Simulation summary

interstitial C at the Σ11 (113)[1-10] symmetric tilt grain boundary in L12 Al3Sc, 0.9 solute atoms per nm² / DFT-r2SCAN / shortest C-Al distance: 2.03 Å / shortest C-Sc distance: 2.20 Å / Bader charge of the C solute: -3.22 e / expansion normal to the boundary, relative to the clean one: 0.05 Å